First-principles data

freestanding ZrO2 membrane with (100) faces and 6 cation layers, derived from the polar oIII polymorph (Pca2_1), polarization axis c, 1×2 in-plane supercell, no surface passivation, 1 Zr replaced by Ba plus 1 O vacancy per 51 Å², substitution one cation layer below the outermost / r2SCAN on r2SCAN+rVV10 geometries (remark: the same calculation in r2SCAN+rVV10 missed its lab check; includes a lasting rearrangement of the host) / segregation energy from the film's middle (negative if favorable) -0.636 eV per Ba